Simulation summary

HgTl4S2 in P-1, no. 2, As incorporated on the S sublattice, 1 in 10
functional: r2SCAN meta-GGA
length of lattice vector a: 4.088 Å
lattice parameter b: 7.228 Å
c lattice constant: 8.623 Å
per-atom volume change ΔV/V0: -1.249 %

Co2B2O5 in P-1, no. 2, In incorporated on the Co sublattice (site 2 of 2), 1 in 8
functional: r2SCAN+rVV10
calculated HOMO-LUMO energy gap ΔEHL: 0.474 eV

YAlCO (11-20) in P63mc, no. 186, 5.1 Å film
functional: HSE06 hybrid DFT
valence band maximum below the vacuum level: 3.76 eV

NaSnBr3 in Cmc21, sheet, 1 layer
functional: r2SCAN+rVV10
valence band maximum below the vacuum level: 6.48 eV

inverse Heusler Fe2CoGe
functional: GGA-PBEsol
formation energy from the elements: -0.20 eV/atom

ScAgTe2 (11-20) in R3m, no. 160, 4.2 Å film
functional: HSE06 hybrid DFT
calculated band-gap energy: 2.35 eV

ZrRu2Si2, (100) surface slab, about 8 Å thick (on the ordered crystal's own axes), with Pd for the outermost Ru
functional: r2SCAN meta-GGA
DOS within ~0.2 eV of EF: 0.554 states/eV per atom
electron spin polarization in an energy window around EF: 12.83 %
maximum spin magnetic moment on a single atom: 0.304 μ_B

LaY4As5 (100) in C2/m, no. 12, 11.9 Å film
functional: GGA-PBEsol
DOS within ~0.2 eV of EF: 0.450 states/eV per atom